Computed values

MS-B86bl gives Ru substituting for Fe in CrFePt6 [P4/mmm] (1 in 4) (remark: doubtful) a density of states within about 0.4 eV of the Fermi energy of 1.053 states/eV per atom, a spin polarisation near the Fermi level of 20.83 %, a total spin moment per cell of 23.42 Bohr magnetons and a maximum local spin moment of 3.468 Bohr magnetons.
GGA-PBEsol gives hexagonal Nb₃NiS₆ [P6₃22] a density of states within about 0.4 eV of the Fermi energy of 0.549 states/eV per atom, a spin polarisation near the Fermi level of 3.04 % and a maximum local spin moment of 0.596 Bohr magnetons.